DFT results

Q: What does PBEsol give for Sr3RuFe2O9 (P-3m1)?
A: The atomic volume is 11.4 Å^3/atom.

Q: What does r²SCAN give for WCo4NiSi9 (R3m) (-3.6% uniaxial strain along [1-100])?
A: The a-axis length is 3.696 Å, the unit cell dimension c is 47.37 Å, the density is 6.347 g/cm^3, the average distance from each atom to its closest neighbor is 2.270 Å, the shortest Ni nearest-neighbour distance is 2.302 Å and the distance from nickel to the furthest atom in its first coordination sphere is 2.481 Å.